B2 RuGa in Pm-3m / DFT-LDA / single-crystal elastic constant C44 127.5 GPa / Poisson's ratio (Voigt–Reuss–Hill average) 0.310 / polycrystalline longitudinal sound velocity 5.985 km/s / polycrystalline transverse sound velocity 3.139 km/s / elastic-constant Debye temperature TD 443.6 K
TaNbP2 in P-6m2 / PET-OMat-S (machine-learned potential) (remark: doubtful: it relaxed to a cell whose proportions differ from the given one's by over 8%) / heat of formation -0.67 eV atom⁻¹
Al₃Cu₂Ni in No. 164 / DFT (r2SCAN) / near-Fermi-level density of states (DOS, window half-width ≈ 0.2 eV) 0.191 states/eV per atom
lithium aluminium oxide in No. 65, with the lattice vectors of LiGaO₂ / SevenNet-l3i5 (machine-learned potential) / lowest Γ-point phonon frequency excluding acoustic modes (imaginary reported as negative) 115.2 cm-1